formula	space group	lab value	theory	remark	formation energy [eV/atom]
Cd3Zn2Se2Te3	R3m	-	DFT-LDA	-	-0.42
PtRhWV	Pmmm	-	GGA-PBEsol	-	-0.37
Zn6S3Se2Te	P3m1	-	r2SCAN+rVV10	-	-0.83
bixbyite Al2O3	Ia-3	Al2O3 (α, R-3c): formation enthalpy = -399 kcal/mol, or -3.46 eV/atom (298 K)	GGA-PBEsol	-	-3.06
InCd2AuSe4	Cm	-	BEEF-vdW	-	-0.44
Sc3AsS2	Immm	-	MS-PBEl	-	-1.74
TiHfSi4	C2/m	-	GGA-PBEsol	-	-0.45
Pt3Si2	P-3m1	-	RPA@r2SCAN	-	-0.45
HfNbGe2	R-3m	-	GGA-PBEsol	-	-0.41
clinoenstatite-type MgGeO3	-	MgGeO3 (phase not stated): formation enthalpy = -1208.3 kJ/mol (298 K)	MACE-MPA-0 (machine-learned potential)	-	-2.31
Bi2SrLi4	R-3m	-	r2SCAN meta-GGA	-	-0.81
RbGaSbH	P3m1	-	r2SCAN+D3(BJ)	-	-0.43
Pt2YMgSi2	P-3m1	-	SCAN	-	-1.16
GaSc3O	Pm-3m	-	HSE06 hybrid DFT	doubtful: it includes the strain energy of another functional's geometry	-1.56
AgSrBa2	P4/mmm	-	optB88-vdW	doubtful: it includes the strain energy of another functional's geometry	-0.14
Ti4S5Te3	P3m1	-	r2SCAN+D3(BJ)	-	-1.27
Al4V3MnY2C2	Fmmm	-	r2SCAN meta-GGA	not the ground state	-0.41
Ta4AuC2As	P-6m2	-	GGA-PBEsol	-	-0.58
Ta4Pt	I4/m	-	DFT-LDA	doubtful: it includes the strain energy of another functional's geometry	-0.26
TaTi6SiC4	P-6m2	-	r2SCAN+rVV10+SOC	-	-0.85
SnCdF6	Fm-3m	-	DFT-LDA	-	-2.58
La2SrF8	C2/m	-	vdW-DF-cx	-	-4.26
SnCu2MgTe4	I-42m	-	optB88-vdW	doubtful: it includes the strain energy of another functional's geometry	-0.31
Y4GaN5	Imm2	-	r2SCAN meta-GGA	-	-1.38